{"compound": "Ba interstitial in a-SiO2", "system": "q = +2, cell-to-cell mean", "method": "DD-PBE0 on r²SCAN geometries", "remark": "not checked against measurements; a learned potential made the glass; a lower path may be missing", "ΔE‡ for 10 Å migration from the lowest-energy site [eV]": 1.36}
{"compound": "gas-phase oxidative addition Cu(hfac) + H2 → CuH2(hfac)", "system": "hfac: hexafluoroacetylacetonate", "method": "r²SCAN-D4//ωB97X-D3(BJ)", "remark": "the same calculation in ωB97M-V missed its lab check on transition metals' reaction enthalpies; a species has a lower, rearranged form; a species is a high-lying triplet, not what would really form", "ΔHr(T = 298 K) [kJ mol⁻¹]": 197.7}
{"compound": "2H-AlN", "system": "Ir-for-Al substitution, defect charge +2, conc. 1E20 cm-3, w/o free-carrier scattering, directional avg.", "method": "PBEsol (partly with r²SCAN force constants) + T-matrix and Boltzmann transport", "remark": "the same calculation in r2SCAN missed its lab check on dopants that give free carriers; the defect's scattering is probably a little low; from a small supercell, whose images affect the defect strongly", "κL at 200 K [W/m-K]": 108, "κL at 400 K [W/m-K]": 76.2, "κL at 600 K [W/m-K]": 58.5}
{"compound": "one Cu atom on free-standing monolayer 1H-MoTe2 with one Te vacancy in the upper face", "method": "RPBE on r²SCAN+rVV10 geometries", "remark": "the same calculation in r2SCAN+rVV10 missed its lab check", "binding strength at the deepest site, measured from the isolated atom (positive if bound) [eV]": 2.68, "ΔE_min (ref. adatom on pristine sheet) [eV]": -1.92}
{"compound": "wurtzite GaN doped with 50% Sc on the cation sites", "system": "(0001) film with εxx = εyy = -3% in the film plane, one Ga24Sc24N48 SQS supercell, all dipoles reversed together via the layered hexagonal structure", "method": "r2SCAN meta-GGA", "spontaneous polarization Ps (half the switched charge along c) [μC cm⁻²]": 121.0}
{"compound": "baddeleyite (ZrO2)", "system": "As_i diffusion, path: the lowest for long-range travel within one plane, charge -1", "method": "r2SCAN meta-GGA", "remark": "not checked against measurements", "migration barrier Em [eV]": 1.78, "activation volume for migration (positive when the barrier increases with pressure) [Å3]": 19.3, "strain derivative of the migration barrier for biaxial strain in the (001) plane (tensile positive) [meV/%]": -30, "strain derivative of the migration barrier for uniaxial stress along [100] (tensile strain positive) [meV/%]": -121}
{"compound": "the gas-phase reaction Ga(nPr)Cl2 → GaCl2 + nPr", "method": "r²SCAN-D4//PBE0-D3(BJ)", "remark": "not checked against measurements", "DH_298 (bond dissociation enthalpy) [kJ mol⁻¹]": 276.7}
{"compound": "ferroelectric orthorhombic HfO2", "system": "Hf vacancy, charge -1, spin 1/2, about C1 symmetry, nucleus: Hf with 7 O at 2.05 to 2.31 Å, 4.16 Å from the atom with the most spin", "method": "DD-PBE0 on HSE06 geometries", "remark": "the state is in doubt; the electron may be partly the host's own", "Voronoi spin population of the atom [electrons]": 0.000}